{"compound": "InSbBr6", "space_group": "C2, No. 5", "method": "r2SCAN+rVV10 shifted to the HSE06 gap", "n (λ = 589 nm, E nearly ⊥ ab)": 2.30, "n(589 nm) at 5° from the a axis": 2.35, "nb(589 nm)": 2.36}
{"compound": "Tl2ReI2Cl4", "space_group": "C2/m", "method": "r2SCAN+rVV10 shifted to the HSE06 gap", "n(589 nm) at 20° from c": 2.39, "nb(589 nm)": 2.40, "n(589 nm) at 54° from the a axis": 2.52}
{"compound": "BaGe2F6", "space_group": "C2/c", "method": "r2SCAN shifted to the HSE06 gap", "n(589 nm, E ⊥ ab)": 1.64, "nb(589 nm)": 1.68, "n (E ∥ a, λ = 589 nm)": 1.76}
{"compound": "YbCO3", "space_group": "Pmmn", "method": "r2SCAN shifted to the HSE06 gap", "n (E ∥ a, λ = 589 nm)": 1.96, "nb(589 nm)": 2.10, "RI at 589 nm (along c)": 2.09}
{"compound": "Fe5Li7O12", "space_group": "C2, No. 5", "method": "r2SCAN+U shifted to the HSE06 gap", "n(589 nm) at 11° from the a axis": 2.69, "n(589 nm) at 19° from c": 2.81, "nb(589 nm)": 3.22}
{"compound": "InFeAc2O6", "space_group": "C2/m, No. 12", "method": "r2SCAN+U shifted to the HSE06 gap", "n(589 nm) at 36° from the a axis": 2.15, "real part of the refractive index at 589 nm with the electric field 27° off the b axis": 2.15, "n(589 nm) at 10° from c": 2.18}
{"compound": "SnK2Cl2F4", "space_group": "I4/mmm, No. 139", "method": "r2SCAN shifted to the HSE06 gap", "n(E ⊥ c) at 589 nm": 1.46, "RI at 589 nm (along c)": 1.54}
{"compound": "PuCaBa2O6", "space_group": "C2/m, No. 12", "method": "r2SCAN shifted to the HSE06 gap", "n(589 nm) at 3° from the a axis": 2.04, "nb(589 nm)": 2.07, "n (λ = 589 nm, E nearly ⊥ ab)": 2.08}
{"compound": "C19H11N3", "space_group": "P-1, No. 2", "method": "r2SCAN+rVV10 shifted to the HSE06 gap", "real part of the refractive index at 589 nm with the electric field 48° off the b axis": 1.73, "n(589 nm) at 22° from c": 1.89, "real part of the refractive index at 589 nm with the electric field 42° off the b axis": 3.15}
{"compound": "Li4VCl6F", "space_group": "R3m", "method": "r2SCAN+U shifted to the HSE06 gap", "n(E ⊥ c) at 589 nm": 1.68, "RI at 589 nm (along c)": 1.67}
{"compound": "C8H16N2S4", "space_group": "P2_1/c, No. 14", "method": "r2SCAN+rVV10 shifted to the HSE06 gap", "nb(589 nm)": 1.78, "refractive index at 589 nm nearly parallel to a*": 1.89, "n(589 nm) at 4° from c": 2.01}
{"compound": "SmCrS3", "space_group": "Pnma", "method": "r2SCAN shifted to the HSE06 gap", "n (E ∥ a, λ = 589 nm)": 3.77, "nb(589 nm)": 4.00, "RI at 589 nm (along c)": 3.51}